Calculated properties

| crystal | system | functional | remark | result |
|---|---|---|---|---|
| H/Ge(111) | reaction SnH4(g) + H* → SnH3* + H2(g) (exchange with a surface group; the two bonds swap partners) at a surface Ge atom, surface cell area 1.25 nm² | transition-state theory on HSE06-D3(BJ)//r2SCAN+rVV10 with a ωB97M-V cluster correction | not checked against measurements | log10 r (r in s⁻¹ per free site), from the gas phase at 1 Torr and 300 °C -13.8; log10 r (r in s⁻¹ per free site), from the gas phase at 1 Torr and 400 °C -11.2; log10 r (r in s⁻¹ per free site), from the gas phase at 1 Torr and 500 °C -9.3; lg(k/s⁻¹), adsorbed state → TS, at 300 °C -6.3; lg(k/s⁻¹), adsorbed state → TS, at 400 °C -3.5; lg(k/s⁻¹), adsorbed state → TS, at 500 °C -1.4 |
| H-terminated Si(100)-(2×1), one H per dimer atom | etch step (*Si)2(*SiH)SiH + NH3(g) → (*Si)2SiH(NH2) + *SiH2 (NH3 breaking the Si-Si dimer bond), surface unit cell of 1.18 nm² | transition-state theory on HSE06-D3(BJ)//r2SCAN+rVV10 | r2SCAN+rVV10 missed its lab check on barriers | log10 r (r in s⁻¹ per free site) from the gas phase at 1 Torr, 25 °C -10.3; log10 r (r in s⁻¹ per free site) from the gas phase at 1 Torr, 250 °C -4.6; log10 r (r in s⁻¹ per free site) from the gas phase at 1 Torr, 600 °C -1.4; log10 of the rate coefficient in s⁻¹ for crossing the activation barrier from the adsorbed state, 25 °C -3.7; log10 of the rate coefficient in s⁻¹ for crossing the activation barrier from the adsorbed state, 250 °C 3.0 |
| silanol-terminated SiO2(101) in the α-cristobalite structure, αOH = 4.9 OH/nm² (single silanols only) | reaction O-WF5* + H2O2 → O-WF4(OOH)* + HF (co-reactant's ligand exchange; following O-H* + WF6 → O-WF5* + HF; the grafted W is bonded to one O of the surface), surface cell area 1.63 nm² | transition-state theory on r2SCAN+rVV10 | this method missed its lab check on barriers; a lower path may exist; the products lie above the transition state | log10 r (r in s⁻¹ per free site), from the gas phase at 1 Torr and 100 °C -1.1; log10 r (r in s⁻¹ per free site), from the gas phase at 1 Torr and 200 °C -1.0; log10 r (r in s⁻¹ per free site), from the gas phase at 1 Torr and 300 °C -1.0; log10 r (r in s⁻¹ per free site), from the gas phase at 1 Torr and 400 °C -0.9; lg(k/s⁻¹), adsorbed state → TS, at 100 °C 1.1; lg(k/s⁻¹), adsorbed state → TS, at 200 °C 3.1 |
| adsorbate-free Si(001)-(2×1) | reaction H2O(g) → OH* + H* (dissociative adsorption; OH goes to the Si atom and H to the Ge atom) at the two atoms of one dimer (bare Si and bare Ge), surface cell area 2.36 nm² | transition-state theory on RPBE//r2SCAN+rVV10 | r2SCAN+rVV10 missed its lab check on barriers | log10 r (r in s⁻¹ per free site), from the gas phase at 1 Torr and 400 °C 1.1; log10 r (r in s⁻¹ per free site), from the gas phase at 1 Torr and 600 °C 1.4; log10 r (r in s⁻¹ per free site), from the gas phase at 1 Torr and 800 °C 1.6; log10 r (r in s⁻¹ per free site), from the gas phase at 1 Torr and 1000 °C 1.7; lg(k/s⁻¹), adsorbed state → TS, at 400 °C 9.1; lg(k/s⁻¹), adsorbed state → TS, at 600 °C 9.9 |
| amorphous InGaZnO4 surface bearing 6.9 OH groups per nm² | reaction O-Si(SiCl3)Cl2* + H2O → O-Si(SiCl3)Cl(OH)* + HCl (co-reactant's ligand exchange; following O-H* + Si2Cl6 → O-Si(SiCl3)Cl2* + HCl; the grafted Si is bonded to one O of the surface; SiCl3 = trichlorosilyl), surface cell area 1.16 nm² | transition-state theory on ωB97M-V//r2SCAN+rVV10 | r2SCAN+rVV10 missed its lab check on barriers; one patch of a glass that a learned potential made | log10 r (r in s⁻¹ per free site), from the gas phase at 1 Torr and 100 °C 1.4; log10 r (r in s⁻¹ per free site), from the gas phase at 1 Torr and 200 °C 1.5; log10 r (r in s⁻¹ per free site), from the gas phase at 1 Torr and 300 °C 1.6; log10 r (r in s⁻¹ per free site), from the gas phase at 1 Torr and 400 °C 1.7; decadic logarithm of the kinetic constant in 1/s for an intermediate crossing the barrier at 100 °C 2.0; decadic logarithm of the kinetic constant in 1/s for an intermediate crossing the barrier at 200 °C 4.4 |
| amorphous Al2O3 with 7.2 F per nm² | ligand transfer F* + HCl → Cl* + HF, which hands Cl to a top Al atom (originally bonded to 2 O and 2 F), 1.11 nm² cell | transition-state theory on r2SCAN+rVV10 | this method missed its lab check on barriers; a lower path may exist; one patch of a glass that a learned potential made; the barrier may be largely the molecule's release from another site; the products lie above the transition state; the surface is metastable, as it has a lower form | log10 r (r in s⁻¹ per free site) from the gas phase at 1 Torr, 150 °C 1.1; log10 r (r in s⁻¹ per free site) from the gas phase at 1 Torr, 250 °C 1.4; log10 r (r in s⁻¹ per free site) from the gas phase at 1 Torr, 350 °C 1.6; log10 of the rate coefficient in s⁻¹ for crossing the activation barrier from the adsorbed state, 150 °C 4.4; log10 of the rate coefficient in s⁻¹ for crossing the activation barrier from the adsorbed state, 250 °C 5.9; log10 of the rate coefficient in s⁻¹ for crossing the activation barrier from the adsorbed state, 350 °C 7.0 |
| Si(001)-(2×1):H with a single C atom directly beneath the reaction site | reaction SiCl2(g) + H* → SiHCl2* (insertion in a surface bond) at a surface Si atom, surface cell area 2.36 nm² | transition-state theory on HSE06-D3(BJ)//r2SCAN+rVV10 | not checked against measurements | log10 r (r in s⁻¹ per free site), from the gas phase at 1 Torr and 400 °C 3.0; log10 r (r in s⁻¹ per free site), from the gas phase at 1 Torr and 600 °C 2.6; log10 r (r in s⁻¹ per free site), from the gas phase at 1 Torr and 800 °C 2.5; log10 r (r in s⁻¹ per free site), from the gas phase at 1 Torr and 1000 °C 2.4; lg(k/s⁻¹), adsorbed state → TS, at 400 °C 8.1; lg(k/s⁻¹), adsorbed state → TS, at 600 °C 9.1 |
| amorphous Si3N4 functionalized with NH2 (4.3/nm²) and NH (4.3/nm²) | etch step (*N)2(*NH)Si(NH2) + HF(g) → (*N)2SiF(NH2)···*NH2 (HF adding across the Si-N back bond (to *NH)), at the Si that starts bonded to N at 1.71, N at 1.71, N at 1.81 and N at 1.85 Å, 1.16 nm² cell | transition-state theory on rev-vdW-DF2//r2SCAN+rVV10 | r2SCAN+rVV10 missed its lab check on barriers; a lower path may exist; its edge-sharing tetrahedra may be unusually reactive; one patch of a glass that a learned potential made; one site of one small amorphous model; the surface is metastable, as it has a lower form | log₁₀ of the barrier-crossing rate (s⁻¹ per free site) from the gas phase at 250 °C and 1 Torr -5.2; log₁₀ of the barrier-crossing rate (s⁻¹ per free site) from the gas phase at 600 °C and 1 Torr -2.3; log₁₀[k(25 °C)/s⁻¹] for reaction from the adsorbed complex -15.6; log₁₀[k(250 °C)/s⁻¹] for reaction from the adsorbed complex -3.7; log₁₀[k(600 °C)/s⁻¹] for reaction from the adsorbed complex 2.6 |
| bare WC(0001), ending in W | etch step SF6(g) → 3 F (each on 1 W) + SF3 (near the surface, with no covalent bond to it), where the SF3 is held as a cation (SF6 breaking its S-F bond), 0.88 nm² cell | transition-state theory on RPBE//r2SCAN+rVV10 | not checked against measurements | log10 r (r in s⁻¹ per free site) from the gas phase at 1 Torr, 25 °C -6.2; log10 r (r in s⁻¹ per free site) from the gas phase at 1 Torr, 250 °C -2.2; log10 r (r in s⁻¹ per free site) from the gas phase at 1 Torr, 600 °C 0.2 |
| hydroxylated β-Ga2O3 substrate, (010) face, OH site density 5.8 nm^-2 (terminal) and 5.8 nm^-2 (bridging) | reaction (O)2GaMe* + H2O → (O)2Ga(OH)* + CH4 (co-reactant's ligand exchange; following O-H* + GaMe3 → O-GaMe2* + CH4 and then O-H* + O-GaMe2* → (O)2GaMe* + CH4; the grafted Ga is bonded to two O and two OH of the surface), surface cell area 1.37 nm² | transition-state theory on rev-vdW-DF2//r2SCAN+rVV10 | r2SCAN+rVV10 missed its lab check on barriers; a higher saddle may lie on the way; a lower path may exist; the barrier may be largely the molecule's release from another site | log10 r (r in s⁻¹ per free site), from the gas phase at 1 Torr and 200 °C -3.7; log10 r (r in s⁻¹ per free site), from the gas phase at 1 Torr and 300 °C -2.9; log10 r (r in s⁻¹ per free site), from the gas phase at 1 Torr and 400 °C -2.3; lg(k/s⁻¹), adsorbed state → TS, at 100 °C -5.8; lg(k/s⁻¹), adsorbed state → TS, at 200 °C -1.9; lg(k/s⁻¹), adsorbed state → TS, at 300 °C 0.6 |
| clean Si0.75Ge0.25(001)-(2×1) strained to Si (−1.0%) | reaction SiH3CH3(g) → SiH2CH3* + H* (dissociative adsorption; SiH2CH3 goes to the Ge atom and H to the Si atom) at the two atoms of one dimer (bare Si and bare Ge), surface cell area 2.36 nm² | transition-state theory on r2SCAN+rVV10 | this method missed its lab check on barriers; one random arrangement of the alloy | log10 r (r in s⁻¹ per free site), from the gas phase at 1 Torr and 400 °C 3.0; log10 r (r in s⁻¹ per free site), from the gas phase at 1 Torr and 600 °C 2.8; log10 r (r in s⁻¹ per free site), from the gas phase at 1 Torr and 800 °C 2.8; log10 r (r in s⁻¹ per free site), from the gas phase at 1 Torr and 1000 °C 2.8; lg(k/s⁻¹), adsorbed state → TS, at 400 °C 9.1; lg(k/s⁻¹), adsorbed state → TS, at 600 °C 9.9 |
| fluorinated (-111) surface of monoclinic ZrO2 with 18.0 F atoms per nm² | ligand transfer F* + BCl3 → Cl* + BFCl2, which hands Cl to a top Zr atom (originally bonded to 5 F and 3 O; already with 2 Cl in place of as many F), surface unit cell of 1.33 nm² | transition-state theory on ωB97M-V//r2SCAN+rVV10 | r2SCAN+rVV10 missed its lab check on barriers; a surface atom is also pulled from its site; the starting surface has a lower form; the surface is metastable, as it has a lower form | log10 r (r in s⁻¹ per free site) from the gas phase at 1 Torr, 150 °C -5.2; log10 r (r in s⁻¹ per free site) from the gas phase at 1 Torr, 250 °C -4.0; log10 r (r in s⁻¹ per free site) from the gas phase at 1 Torr, 350 °C -3.3; log10 of the rate coefficient in s⁻¹ for crossing the activation barrier from the adsorbed state, 150 °C -0.2; log10 of the rate coefficient in s⁻¹ for crossing the activation barrier from the adsorbed state, 250 °C 1.9; log10 of the rate coefficient in s⁻¹ for crossing the activation barrier from the adsorbed state, 350 °C 3.4 |
| H-covered In0.5Ga0.5P(001)-2×2 | reaction SiH4(g) + H* → SiH3* + H2(g) (exchange with a surface group; the molecule's H atom bonds to the surface group's H atom, and the rest of the molecule stays on the surface) at a surface P atom, one H on each dimer, 1.28 nm² cell | transition-state theory on RPBE//r2SCAN+rVV10 | not checked against measurements; one random arrangement of the alloy | log10 r (r in s⁻¹ per free site), from the gas phase at 1 Torr and 400 °C -11.3; log10 r (r in s⁻¹ per free site), from the gas phase at 1 Torr and 550 °C -8.8; log10 r (r in s⁻¹ per free site), from the gas phase at 1 Torr and 700 °C -7.0 |
| Si(001)-(2×1):H with a single P atom directly beneath the reaction site | reaction SiH4(g) + H* → SiH3* + H2(g) (exchange with a surface group; the molecule's Si atom gives one of its own H atoms to the leaving group, and takes the surface's) at a surface Si atom, surface cell area 2.36 nm² | transition-state theory on rev-vdW-DF2//r2SCAN+rVV10 | not checked against measurements | log10 r (r in s⁻¹ per free site), from the gas phase at 1 Torr and 400 °C -10.1; log10 r (r in s⁻¹ per free site), from the gas phase at 1 Torr and 600 °C -6.3; log10 r (r in s⁻¹ per free site), from the gas phase at 1 Torr and 800 °C -4.0; log10 r (r in s⁻¹ per free site), from the gas phase at 1 Torr and 1000 °C -2.3 |